Relaxed structures from a DFT study of Ru(CO)2 adsorbed on Al/Ru-terminated RuAl(110)

They can include metastable forms and reference structures, such as a clean host or a free molecule. Learned potentials proposed many of the starting structures, and made any amorphous part.

A slab (Al32C2O2Ru33), relaxed in rev-vdW-DF2 with the first 32 atoms held:
69
Lattice="10.3674 0 0 -3.4558 9.7744 0 0 0 22.5" pbc="T T F"
Ru 0.864 1.222 6
Al 3.456 1.222 6
Ru 6.048 1.222 6
Al 8.639 1.222 6
Al 0 3.665 6
Ru 2.592 3.665 6
Al 5.184 3.665 6
Ru 7.776 3.665 6
Ru -0.864 6.109 6
Al 1.728 6.109 6
Ru 4.32 6.109 6
Al 6.912 6.109 6
Al -1.728 8.553 6
Ru 0.864 8.553 6
Al 3.456 8.553 6
Ru 6.048 8.553 6
Al 0 0 8.116
Ru 2.592 0 8.116
Al 5.184 0 8.116
Ru 7.776 0 8.116
Ru -0.864 2.444 8.116
Al 1.728 2.444 8.116
Ru 4.32 2.444 8.116
Al 6.912 2.444 8.116
Al -1.728 4.887 8.116
Ru 0.864 4.887 8.116
Al 3.456 4.887 8.116
Ru 6.048 4.887 8.116
Ru -2.592 7.331 8.116
Al 0 7.331 8.116
Ru 2.592 7.331 8.116
Al 5.184 7.331 8.116
Ru 0.863 1.221 10.207
Al 3.44 1.22 10.195
Ru 6.05 1.222 10.231
Al 8.656 1.22 10.201
Al 0.009 3.662 10.216
Ru 2.602 3.673 10.218
Al 5.186 3.672 10.248
Ru 7.781 3.668 10.206
Ru -0.859 6.099 10.213
Al 1.727 6.12 10.226
Ru 4.307 6.109 10.221
Al 6.915 6.117 10.167
Al -1.737 8.543 10.22
Ru 0.866 8.544 10.201
Ru 6.034 8.558 10.206
Al 3.451 8.546 10.256
Ru 2.526 0.026 12.292
Al 5.038 0.017 12.276
Ru -0.777 2.382 12.305
Al 1.769 2.485 12.34
Al 7.075 2.451 12.281
Ru 0.855 4.91 12.298
Al 3.418 4.925 12.322
Ru 7.745 7.233 12.287
Al 5.191 7.328 12.308
Al -0.031 7.354 12.341
Al 6.89 9.69 12.349
Ru 4.341 2.467 12.393
Al -1.697 4.829 12.351
Ru 6.044 4.886 12.422
Ru 2.595 7.345 12.412
Ru 4.307 9.747 12.4
C 5.441 3.548 13.741
C 3.083 9.154 13.921
Ru 6.071 1.26 14.166
O 2.899 8.067 14.508
O 5.538 3.187 14.933

A slab (Al32C2O2Ru33), relaxed in rev-vdW-DF2 with the first 32 atoms held:
69
Lattice="10.3674 0 0 -3.4558 9.7744 0 0 0 22.5" pbc="T T F"
Ru 0.864 1.222 6
Al 3.456 1.222 6
Ru 6.048 1.222 6
Al 8.639 1.222 6
Al 0 3.665 6
Ru 2.592 3.665 6
Al 5.184 3.665 6
Ru 7.776 3.665 6
Ru -0.864 6.109 6
Al 1.728 6.109 6
Ru 4.32 6.109 6
Al 6.912 6.109 6
Al -1.728 8.553 6
Ru 0.864 8.553 6
Al 3.456 8.553 6
Ru 6.048 8.553 6
Al 0 0 8.116
Ru 2.592 0 8.116
Al 5.184 0 8.116
Ru 7.776 0 8.116
Ru -0.864 2.444 8.116
Al 1.728 2.444 8.116
Ru 4.32 2.444 8.116
Al 6.912 2.444 8.116
Al -1.728 4.887 8.116
Ru 0.864 4.887 8.116
Al 3.456 4.887 8.116
Ru 6.048 4.887 8.116
Ru -2.592 7.331 8.116
Al 0 7.331 8.116
Ru 2.592 7.331 8.116
Al 5.184 7.331 8.116
Ru 0.874 1.218 10.226
Al 3.468 1.236 10.204
Ru 6.06 1.215 10.213
Al 8.645 1.243 10.212
Al -0.009 3.653 10.226
Ru 2.578 3.674 10.222
Al 5.188 3.664 10.226
Ru 7.784 3.666 10.226
Ru -0.853 6.106 10.22
Al 1.744 6.123 10.207
Ru 4.328 6.108 10.203
Al 6.918 6.106 10.177
Al -1.739 8.541 10.248
Al 3.436 8.539 10.21
Ru 6.027 8.549 10.202
Ru 0.845 8.556 10.206
Al 6.763 9.753 12.239
Ru 7.671 0.044 12.272
Ru 4.33 2.432 12.3
Ru 0.899 4.916 12.273
Al 3.505 4.881 12.346
Ru 6.087 4.991 12.29
Al 0.033 7.318 12.303
Ru 2.602 7.323 12.318
Al 5.154 7.378 12.337
Al 1.667 9.755 12.333
Al 1.762 2.449 12.389
Al 6.886 2.525 12.363
Al -1.696 4.881 12.351
Ru -2.584 7.326 12.431
Ru -0.897 9.763 12.381
Ru 9.477 2.475 12.493
C -2.044 8.744 13.746
Ru 0.759 1.04 14.201
C -0.723 2.446 14.416
O -2.003 8.969 14.982
O -0.903 2.648 15.575

A slab (Al32C2O2Ru33), relaxed in rev-vdW-DF2 with the first 32 atoms held:
69
Lattice="10.3674 0 0 -3.4558 9.7744 0 0 0 22.5" pbc="T T F"
Ru 0.864 1.222 6
Al 3.456 1.222 6
Ru 6.048 1.222 6
Al 8.639 1.222 6
Al 0 3.665 6
Ru 2.592 3.665 6
Al 5.184 3.665 6
Ru 7.776 3.665 6
Ru -0.864 6.109 6
Al 1.728 6.109 6
Ru 4.32 6.109 6
Al 6.912 6.109 6
Al -1.728 8.553 6
Ru 0.864 8.553 6
Al 3.456 8.553 6
Ru 6.048 8.553 6
Al 0 0 8.116
Ru 2.592 0 8.116
Al 5.184 0 8.116
Ru 7.776 0 8.116
Ru -0.864 2.444 8.116
Al 1.728 2.444 8.116
Ru 4.32 2.444 8.116
Al 6.912 2.444 8.116
Al -1.728 4.887 8.116
Ru 0.864 4.887 8.116
Al 3.456 4.887 8.116
Ru 6.048 4.887 8.116
Ru -2.592 7.331 8.116
Al 0 7.331 8.116
Ru 2.592 7.331 8.116
Al 5.184 7.331 8.116
Ru 0.878 1.22 10.221
Al 3.459 1.21 10.226
Ru 6.046 1.229 10.213
Al 8.639 1.213 10.168
Al -0.001 3.657 10.248
Ru 2.583 3.657 10.218
Al 5.176 3.666 10.216
Ru 7.771 3.662 10.206
Ru -0.864 6.108 10.231
Al 1.746 6.11 10.195
Ru 4.324 6.107 10.208
Al 6.898 6.109 10.2
Ru 6.063 8.546 10.206
Ru 0.863 8.56 10.201
Al 3.466 8.56 10.22
Al -1.722 8.558 10.256
Al 10.364 0 12.307
Ru 7.809 0.096 12.286
Al 1.769 2.402 12.322
Ru 4.332 2.418 12.299
Al 3.419 4.842 12.341
Ru 5.964 4.948 12.304
Al 8.48 4.877 12.281
Al 0.15 7.311 12.276
Ru 2.662 7.302 12.292
Al 5.208 7.414 12.349
Al 1.763 9.748 12.341
Ru -0.858 2.442 12.422
Al 6.883 2.501 12.351
Ru 0.847 4.86 12.393
Ru -2.577 7.355 12.399
Ru -0.864 9.757 12.411
C -0.253 3.78 13.741
C -1.352 7.948 13.918
Ru -0.883 6.068 14.166
O -1.169 9.035 14.505
O -0.348 4.141 14.934

A slab (Al32C2O2Ru33), relaxed in rev-vdW-DF2 with the first 32 atoms held:
69
Lattice="10.3674 0 0 -3.4558 9.7744 0 0 0 22.5" pbc="T T F"
Ru 0.864 1.222 6
Al 3.456 1.222 6
Ru 6.048 1.222 6
Al 8.639 1.222 6
Al 0 3.665 6
Ru 2.592 3.665 6
Al 5.184 3.665 6
Ru 7.776 3.665 6
Ru -0.864 6.109 6
Al 1.728 6.109 6
Ru 4.32 6.109 6
Al 6.912 6.109 6
Al -1.728 8.553 6
Ru 0.864 8.553 6
Al 3.456 8.553 6
Ru 6.048 8.553 6
Al 0 0 8.116
Ru 2.592 0 8.116
Al 5.184 0 8.116
Ru 7.776 0 8.116
Ru -0.864 2.444 8.116
Al 1.728 2.444 8.116
Ru 4.32 2.444 8.116
Al 6.912 2.444 8.116
Al -1.728 4.887 8.116
Ru 0.864 4.887 8.116
Al 3.456 4.887 8.116
Ru 6.048 4.887 8.116
Ru -2.592 7.331 8.116
Al 0 7.331 8.116
Ru 2.592 7.331 8.116
Al 5.184 7.331 8.116
Ru 0.864 1.222 10.198
Al 3.443 1.234 10.199
Ru 6.048 1.222 10.238
Al 8.652 1.209 10.199
Al 0.016 3.676 10.221
Ru 2.603 3.679 10.202
Ru 7.786 3.674 10.201
Ru -0.864 6.109 10.207
Al 1.723 6.121 10.204
Ru 4.319 6.109 10.225
Al 6.916 6.098 10.204
Al -1.744 8.543 10.221
Ru 0.853 8.544 10.201
Ru 6.036 8.539 10.202
Al 5.188 3.668 10.258
Al 3.451 8.551 10.258
Ru 2.491 0.055 12.285
Ru -0.764 2.389 12.285
Al 1.753 2.527 12.334
Al 7.107 2.459 12.26
Al -1.676 4.838 12.347
Al 3.443 4.915 12.304
Ru 0.888 4.974 12.304
Ru 7.751 7.244 12.304
Al 5.195 7.304 12.305
Al -0.053 7.381 12.347
Al 6.886 9.692 12.334
Al 1.532 9.76 12.26
Ru 4.304 2.476 12.395
Ru 4.335 9.743 12.395
Ru 6.051 4.84 12.453
Ru 2.588 7.378 12.453
C 5.616 3.284 13.773
C 3.023 8.933 13.774
Ru 6.047 1.223 14.041
O 5.604 3.204 15.019
O 3.036 9.014 15.02

A slab (Al32C2O2Ru33), relaxed in rev-vdW-DF2 with the first 32 atoms held:
69
Lattice="10.3674 0 0 -3.4558 9.7744 0 0 0 22.5" pbc="T T F"
Ru 0.864 1.222 6
Al 3.456 1.222 6
Ru 6.048 1.222 6
Al 8.639 1.222 6
Al 0 3.665 6
Ru 2.592 3.665 6
Al 5.184 3.665 6
Ru 7.776 3.665 6
Ru -0.864 6.109 6
Al 1.728 6.109 6
Ru 4.32 6.109 6
Al 6.912 6.109 6
Al -1.728 8.553 6
Ru 0.864 8.553 6
Al 3.456 8.553 6
Ru 6.048 8.553 6
Al 0 0 8.116
Ru 2.592 0 8.116
Al 5.184 0 8.116
Ru 7.776 0 8.116
Ru -0.864 2.444 8.116
Al 1.728 2.444 8.116
Ru 4.32 2.444 8.116
Al 6.912 2.444 8.116
Al -1.728 4.887 8.116
Ru 0.864 4.887 8.116
Al 3.456 4.887 8.116
Ru 6.048 4.887 8.116
Ru -2.592 7.331 8.116
Al 0 7.331 8.116
Ru 2.592 7.331 8.116
Al 5.184 7.331 8.116
Ru 0.864 1.222 10.243
Al 3.453 1.219 10.22
Ru 6.048 1.222 10.211
Al 8.642 1.225 10.22
Al -0.002 3.662 10.22
Ru 2.593 3.667 10.216
Al 5.189 3.667 10.206
Ru 7.779 3.663 10.22
Ru -0.864 6.109 10.211
Al 1.727 6.114 10.206
Ru 4.32 6.109 10.199
Al 6.912 6.104 10.206
Al -1.726 8.556 10.22
Ru 0.861 8.555 10.22
Al 3.451 8.551 10.206
Ru 6.047 8.551 10.216
Ru 4.364 2.464 12.288
Al 6.92 2.452 12.329
Ru 0.867 4.936 12.288
Al 3.454 4.885 12.333
Ru 6.022 4.905 12.297
Al 8.634 4.876 12.33
Al 0.006 7.343 12.33
Ru 2.617 7.313 12.297
Al 5.186 7.333 12.333
Ru 7.772 7.284 12.288
Al 1.721 9.765 12.329
Ru 4.276 9.754 12.288
Al 1.753 2.482 12.357
Al 6.888 9.738 12.359
Ru 9.48 2.458 12.472
Ru -0.839 9.762 12.471
C 2.622 0.018 14.345
Ru 0.868 1.223 14.28
C 9.485 2.443 14.345
O 2.581 0.07 15.538
O -0.826 2.398 15.538
